Computed values

Crystal  Symmetry  System  Method  Remark  Result
Lu5Ge3C  P63/mcm  r2SCAN structure  r2SCAN  -  ballistic conductance per area (across the (0001) plane) 0.417 ×10¹⁵ S/m²; ballistic conductance per area (across the (10-10) plane) 0.176 ×10¹⁵ S/m²; ballistic conductance per area (across the (11-20) plane) 0.176 ×10¹⁵ S/m²; ballistic conductance per area (across the (10-11) plane) 0.339 ×10¹⁵ S/m²
B2 ScAg  Pm-3m, #221  structure optimized with r2SCAN  PBEsol  -  ballistic conductance per area (across the (001) plane) 0.658 ×10¹⁵ S/m²; ballistic conductance per area (across the (110) plane) 0.730 ×10¹⁵ S/m²; ballistic conductance per area (across the (111) plane) 0.760 ×10¹⁵ S/m²
CaCuIn2  Cmcm  r2SCAN structure, axes a < c < b  LAK  -  ballistic conductance per area (across the (001) plane) 0.347 ×10¹⁵ S/m²; ballistic conductance per area (across the (100) plane) 0.423 ×10¹⁵ S/m²; ballistic conductance per area (across the (010) plane) 0.329 ×10¹⁵ S/m²; ballistic conductance per area (across the (110) plane) 0.424 ×10¹⁵ S/m²; ballistic conductance per area (across the (101) plane) 0.412 ×10¹⁵ S/m²; ballistic conductance per area (across the (011) plane) 0.360 ×10¹⁵ S/m²
Mg3Au  P63cm  r2SCAN structure  r2SCAN  -  ballistic conductance per area (across the (0001) plane) 0.404 ×10¹⁵ S/m²; ballistic conductance per area (across the (10-10) plane) 0.470 ×10¹⁵ S/m²; ballistic conductance per area (across the (11-20) plane) 0.484 ×10¹⁵ S/m²; ballistic conductance per area (across the (10-11) plane) 0.461 ×10¹⁵ S/m²
BaRu2P2  I4/mmm  r2SCAN structure  r²SCAN+SOC  -  ballistic conductance per area (across the (001) plane) 0.230 ×10¹⁵ S/m²; ballistic conductance per area (across the (100) plane) 0.353 ×10¹⁵ S/m²; ballistic conductance per area (across the (110) plane) 0.345 ×10¹⁵ S/m²; ballistic conductance per area (across the (101) plane) 0.347 ×10¹⁵ S/m²; ballistic conductance per area (across the (111) plane) 0.340 ×10¹⁵ S/m²
orthorhombic LuZn3  Pnma, #62  r2SCAN-optimized geometry with lattice parameters b < a < c  r2SCAN  -  ballistic conductance per area (across the (001) plane) 0.328 ×10¹⁵ S/m²; ballistic conductance per area (across the (100) plane) 0.464 ×10¹⁵ S/m²; ballistic conductance per area (across the (010) plane) 0.530 ×10¹⁵ S/m²; ballistic conductance per area (across the (110) plane) 0.520 ×10¹⁵ S/m²; ballistic conductance per area (across the (101) plane) 0.460 ×10¹⁵ S/m²; ballistic conductance per area (across the (011) plane) 0.511 ×10¹⁵ S/m²
orthorhombic YRhB4  Pbam, #55  r²SCAN meta-GGA geometry, axes labelled b, a, c from longest to shortest  r2SCAN  -  ballistic conductance per area (across the (111) plane) 0.261 ×10¹⁵ S/m²
ScGe2  Cmcm  -  RPBE  not checked against measurements  ballistic conductance per area (across the (001) plane) 0.695 ×10¹⁵ S/m²; ballistic conductance per area (across the (100) plane) 0.573 ×10¹⁵ S/m²; ballistic conductance per area (across the (010) plane) 0.460 ×10¹⁵ S/m²; ballistic conductance per area (across the (110) plane) 0.568 ×10¹⁵ S/m²; ballistic conductance per area (across the (101) plane) 0.616 ×10¹⁵ S/m²; ballistic conductance per area (across the (011) plane) 0.692 ×10¹⁵ S/m²
LaRu3B2  P6/mmm  r2SCAN structure  PBEsol  -  ballistic conductance per area (across the (0001) plane) 0.746 ×10¹⁵ S/m²; ballistic conductance per area (across the (10-10) plane) 0.629 ×10¹⁵ S/m²; ballistic conductance per area (across the (11-20) plane) 0.625 ×10¹⁵ S/m²; ballistic conductance per area (across the (10-11) plane) 0.757 ×10¹⁵ S/m²
orthorhombic Li2PtH2  Immm, #71  r²SCAN geometry, a < b < c setting  r2SCAN  -  ballistic conductance per area (across the (001) plane) 0.0615 ×10¹⁵ S/m²; ballistic conductance per area (across the (100) plane) 0.360 ×10¹⁵ S/m²; ballistic conductance per area (across the (010) plane) 0.268 ×10¹⁵ S/m²; ballistic conductance per area (across the (110) plane) 0.369 ×10¹⁵ S/m²; ballistic conductance per area (across the (101) plane) 0.345 ×10¹⁵ S/m²; ballistic conductance per area (across the (011) plane) 0.255 ×10¹⁵ S/m²